Calculated properties

crystal; space group; case; theory; result
Al7PSb6; I-4m2; -; GGA-PBEsol; electron effective mass m* 0.21 mₑ
SnPtS4; Pma2; -; PET-OMat-S (machine-learned potential); bulk elastic modulus 43 GPa
Co2Cu3Al4; Pmmm; -; PBEsol+DMFT; "largest persistent d-electron local moment in the paramagnet 1.204 μB; largest instantaneous d-electron local moment 1.685 μB; mass enhancement m*/m 3.336"
Ca5Au4Ga; P4/mmm; -; HSE06 hybrid DFT; computed energy band gap 0.00 eV
Nb5Pt; C2/m; -; HSE06 hybrid DFT; computed energy band gap 0.00 eV
Ti2Nb3Ni5; P4/mmm; -; HSE06 hybrid DFT; V/N 13.7 A^3/atom
CaSrZr2O6; I-42m; under 4 GPa; evGW@r²SCAN; computed energy band gap 6.37 eV
AlTe (aluminum monotelluride); Fm-3m; -; r2SCAN meta-GGA; V/N 24.9 A^3/atom